DFT results

Task: estimate the DFT (r2SCAN) result for CsHgInBr6 [P312, no. 149].
Answer: lattice constant a 7.119 Å, lattice constant c 8.244 Å, density 4.258 g/cm³ and mean distance to the nearest neighbour 2.819 Å

Task: estimate the optB86b-vdW result for Ge2BiSbSe5 [R3m, no. 160] (remark: doubtful: it includes the strain energy of another functional's geometry).
Answer: energy of formation -0.27 eV/atom

Q: What does hybrid DFT (HSE06) give for Hf6W3Pd2Au [Cmmm, no. 65]?
A: The energy of formation is -0.32 eV/atom.

Task: estimate the DFT (LDA) result for In3Li [Pm-3m, no. 221] (remark: doubtful: the k-mesh, or the interpolation on it, may be too coarse).
Answer: density of states within about 0.2 eV of the Fermi level 0.428 states/eV per atom and mean Fermi velocity 10.88 10⁵ m/s

Task: estimate the DFT-PBEsol result for CuAg3Si2Se6 [P1, no. 1] (at 1 GPa) (remark: without LO-TO splitting).
Answer: top optical phonon 448 cm-1

Task: estimate the PET-MAD-S 1.6 (machine-learned potential) result for AlB2-type tantalum diboride [P6/mmm, no. 191].
Answer: lowest optical phonon at the zone centre (negative if imaginary) 419.8 cm⁻¹

Q: What does DFT-PBEsol give for RbAsCl3F [P1, no. 1] (ε_biax = -3% in the (001) plane)?
A: The density is 2.713 g/cm³ and the mean distance to the nearest neighbour is 2.319 Å.

Task: estimate the r²SCAN+SOC result for LaZnAl2Si [Fmm2, no. 42].
Answer: density of states within about 0.4 eV of the Fermi level 0.430 states/eV per atom

Q: What does DFT (LDA) give for NbSi5C6 [P3m1, no. 156]?
A: The density of states within about 0.4 eV of the Fermi level is 0.202 states/eV per atom.

Q: What does PET-OMat-S (machine-learned potential) give for Cs2SrRuO6 [Fm-3m, no. 225]?
A: The lowest optical phonon at the zone centre (negative if imaginary) is 79.64 cm⁻¹.

Task: estimate the DFT-PBEsol result for ZrNbSn2Sb2 [P4mm, no. 99] (using the ZrNbGe2Sb2 cell parameters).
Answer: theoretical band gap 0.00 eV

Q: What does DFT (LDA) give for LaInS2 [R-3m, no. 166] (remark: doubtful: it includes the strain energy of another functional's geometry)?
A: The energy of formation is -1.45 eV/atom.